Calculated properties

According to HSE06, a (110)-oriented surface of cubic NiPdSb (F-43m, #216) (6.2 Å slab) has a theoretical band gap of 0.00 eV.